Simulation summary

crystal & symmetry & case & method & remark & dissolution energy of V with elemental bulk V and Si as reference states [eV] \\
\hline
niobium disilicide & P6$_2$22, #180 & vanadium incorporated on the silicon sublattice & RPBE on r²SCAN geometries & not checked against measurements & 1.47 \\